First-principles data

Compound & Space group & Method & Average Bader volume of V [Å³] & Average Bader volume of Fe [Å³] & Average Bader volume of Zn [Å³] \\
\hline
V$_2$Fe$_3$Zn & P4/mmm & r2SCAN & 10.3 & 13.7 & 12.9 \\